Formula & Space group & System & Functional & Lattice constant a [Å] & Lattice constant c [Å] & Density [g/cm³] & Mean distance to the nearest neighbour [Å] & Shortest distance from Pb to its first shell of neighbours [Å] & Longest distance from Pb to its first shell of neighbours [Å] \\
\hline
SrPbNb$_{2}$O$_{6}$ & P4/mmm & +2% biaxial strain in the (001) plane & DFT-PBE & 4.150 & 8.066 & 6.893 & 2.213 & 2.925 & 2.934 \\